Computed values

crystal; case; method; remark; result
HfF4 (-111); ligand transfer F* + SiCl2(CH3)2 → Cl* + SiFCl(CH3)2, which hands Cl to a top Hf atom (originally bonded to 6 F), A = 1.78 nm² per surface cell; transition-state theory on r2SCAN+rVV10; this method missed its lab check on barriers; "log10 of the rate in s⁻¹ at which a free site reacts over the barrier with the gas at 1 Torr, 150 °C 0.2; log10 of the rate in s⁻¹ at which a free site reacts over the barrier with the gas at 1 Torr, 250 °C 0.1; log10 of the rate in s⁻¹ at which a free site reacts over the barrier with the gas at 1 Torr, 350 °C 0.0; log10(k/s⁻¹) from the adsorbed state at 150 °C 6.0; log10(k/s⁻¹) from the adsorbed state at 250 °C 7.1; log10(k/s⁻¹) from the adsorbed state at 350 °C 7.9"
reaction AlH3(N(CH3)3)* → AlH3* + N(CH3)3* on Ru(0001) precovered with 1.3 hfac per nm²; 1.59 nm² cell, hfac: hexafluoroacetylacetonate; optB88-vdW//rev-vdW-DF2; "the same calculation in rev-vdW-DF2 missed its lab check on clean surfaces' barriers; it may split as it lands"; activation barrier relative to the adsorbed reactant 1.87 eV
α-cristobalite SiO2(101) with 4.9 single Si-OH groups per nm²; "reaction O-SbCl2* + Se(SiMe3)2 → O-SbCl(Se(SiMe3))* + SiMe3Cl (ligand swap with a co-reactant; following O-H* + SbCl3 → O-SbCl2* + HCl; the grafted Sb is bonded to one O of the surface), lateral cell area of 1.63 nm²"; transition-state theory on r2SCAN+rVV10; "not checked against measurements; a higher saddle may lie on the way"; "log10(k/s⁻¹) from the adsorbed state at 100 °C -4.5; log10(k/s⁻¹) from the adsorbed state at 200 °C -1.1; log10(k/s⁻¹) from the adsorbed state at 300 °C 1.1; log10(k/s⁻¹) from the adsorbed state at 400 °C 2.6"
4H-CSi; substitutional Sc on the Si site paired with substitutional vanadium on the Si site, both on k sites of Si, spin moment 1 μB in charge state -1 and 2 μB in charge state -2; DD-r2SCAN; "the pair isn't bound at some charges; such values missed their lab check"; luminescence band width at 0 K for capture of a hole by the defect with charge -2 0.43 eV